Simulation summary

Task: estimate the transition-state theory on optB88-vdW//r2SCAN+rVV10 result for the reaction Ru(tmm)(CO)3 → Ru(tmm)(CO)2* + CO (Ru(tmm)(CO)3 = tricarbonyl(trimethylenemethane)ruthenium) at a full inhibitor layer of aniline (bound by aniline → aniline*; 3.3 per nm²), less one molecule per cell, on a-HfO₂ (F coverage: 6.7 nm⁻²) (supercell area 1.19 nm², p_gas = 10 Pa) (remark: not checked against measurements; one patch of a glass that a learned potential made; the slab has a lower form; with estimated vibrations).
Answer: log10 of the site-normalised net rate (s⁻¹) at 150 °C, parallel reactions not considered -13.4, log10 of the site-normalised net rate (s⁻¹) at 250 °C, parallel reactions not considered -11.0 and log10 of the site-normalised net rate (s⁻¹) at 350 °C, parallel reactions not considered -9.4